DFT results

formula; system; theory; remark; result
bare Pt(111); ordered monolayer of the phosphonic acid C12H24F3O3P (R-PO(OH)2 → RPO3H* + ½ H2, R = 12,12,12-trifluorododecyl), 4.28 molecules per nm², 2 per cell; rev-vdW-DF2; this kind of calculation missed its lab check; molecular layer thickness, taken as the vertical distance from the uncoated surface's top atom to the layer's top atom, H not counted 16.3 Å
reaction Ti(N(CH3)2)2Cl* → Ti(N(CH3)2)Cl* + N(CH3)2* on N/Ti-terminated TiN(100); -; rev-vdW-DF2; this method missed its lab check; forward activation barrier from the adsorbed reactant 1.56 eV